{"formula": "NaAgMgZnGa2S6(101) surface", "sg": "C2, no. 5", "xc": "DFT-r2SCAN", "surface energy γ [J m-2]": 0.49}
{"formula": "Hf2TaSi2", "sg": "P4/mbm", "case": "(111) surface", "xc": "DFT-PBEsol", "surface energy γ [J m-2]": 2.55}
{"formula": "Hf2Zn2GeSi", "sg": "I4mm", "case": "(110) surface", "xc": "DFT-r2SCAN", "surface energy γ [J m-2]": 1.16}
{"formula": "Co6GeSi(111) surface", "sg": "P4/mmm, no. 123", "xc": "DFT-r2SCAN", "surface energy γ [J m-2]": 2.17}